Crystal & Symmetry & Case & Method & Remark & Calculated gap at face [eV] \\
\hline
Pr$_{2}$Ta$_{2}$O$_{7}$Cl$_{2}$ & C2/m & (010) surface, Pr$_{2}$Ta$_{2}$O$_{7}$Cl$_{2}$-terminated, with Pr$_{2}$Ta$_{2}$O$_{7}$Cl$_{2}$ beneath & r2SCAN meta-GGA & 4f levels left out & 3.00 \\
Rb$_{2}$Pt(CN)$_{4}$ & Imma & (100) surface, terminated by half a layer of Rb, with N beneath & r2SCAN meta-GGA & - & 2.63 \\
SrGa4O7 & C2/c & (31-1) surface, ending in O over GaO & r2SCAN meta-GGA & - & 2.35 \\
K$_{2}$Cu$_{3}$(SeO$_{3}$)$_{4}$ & P-1 & (010) surface, K-terminated, with O beneath & r2SCAN meta-GGA & - & 1.16 \\
Ca$_{2}$FeO$_{3}$Cl & P4/nmm & (100) surface, Ca$_{2}$FeO$_{3}$Cl-terminated, with Ca$_{2}$FeO$_{3}$Cl beneath & r2SCAN+U & - & 2.65 \\
CsFe$_{3}$(SeO$_{3}$)$_{2}$F$_{6}$ & P-3m1 & (10-12) surface, F-terminated, with O beneath & r2SCAN+U & - & 1.70 \\
CaAl$_{2}$O(BO$_{3}$)$_{2}$ & R-3c & (01-18) surface, O-terminated, with Al, O and O beneath & r2SCAN meta-GGA & - & 5.06 \\
LaSiP3 & P21/c & (102) surface, ending in La over P & r2SCAN meta-GGA & - & 0.00 \\
AlWO$_{4}$ & Cmmm & (100) surface, O-terminated, with AlWO$_{2}$ beneath & r2SCAN+U & - & 1.87 \\
beta-Ca$_{2}$SiO$_{4}$ & P2$_{1}$/c & (010) surface, terminated by half a layer of Ca$_{2}$O$_{2}$, with CaO$_{2}$, Si, 2 O, Si, CaO$_{2}$ and Ca$_{2}$O$_{2}$ beneath & r2SCAN meta-GGA & - & 4.13 \\
alpha-cristobalite SiO$_{2}$ & - & (001) surface, O-terminated, with Si beneath & r2SCAN meta-GGA & - & 4.49 \\
Sr2GeF8 & C2/m & (010) surface, ending in 2 F over Sr2GeF4 & r2SCAN meta-GGA & - & 6.30 \\
Ti$_{2}$Ni$_{2}$GaSb & I-42d & (001) surface, terminated by half a layer of Ni, with Ti beneath & r2SCAN meta-GGA & - & 0.00 \\
Zn$_{4}$Ta$_{2}$O$_{9}$ & P-3c1 & (10-11) surface, terminated by O (out of 3 O), with Zn (out of Zn$_{2}$Ta), O, 2 O, ZnTa (out of Zn$_{2}$Ta), 2 O (out of 3 O) and Zn$_{2}$Ta beneath & r2SCAN meta-GGA & - & 3.27 \\
alpha-Ga$_{4}$GeO$_{8}$ & C2/m & (010) surface, Ga$_{4}$GeO$_{8}$-terminated, with Ga$_{4}$GeO$_{8}$ beneath & r2SCAN meta-GGA & - & 2.49 \\
2H-SiC & P63mc & (10-10) surface, ending in SiC over SiC & r2SCAN meta-GGA & - & 1.85 \\
SnTe & Pnma & (001) surface, ending in Sn over Te & r2SCAN+rVV10 & - & 0.28 \\
Na2PdF4 & P21/c & (001) surface, ending in F over Na & r2SCAN meta-GGA & - & 1.75 \\
CuTaO$_{3}$ & C2/m & (11-1) surface, Cu-terminated, with O beneath & r2SCAN meta-GGA & - & 1.67 \\
ordered Cd$_{0.5}$Zn$_{0.5}$S & P-4m2 & (001) surface, terminated by half a layer of Zn, with S beneath & r2SCAN meta-GGA & - & 1.93 \\
Sr$_{2}$BN$_{2}$I & P2$_{1}$/m & (001) surface, N-terminated, with B beneath & r2SCAN meta-GGA & - & 2.82 \\
Cu$_{2}$MoO$_{4}$ & Fddd & (111) surface, terminated by half a layer of Cu, with CuO$_{3}$ beneath & r2SCAN meta-GGA & - & 1.59 \\
YWO$_{4}$ & Cmmm & (010) surface, O-terminated, with YWO$_{2}$ beneath & r2SCAN+U & - & 0.70 \\
CoCr2Se4 & C2/m & (110) surface, ending in Se over Cr & r2SCAN meta-GGA & - & 0.33 \\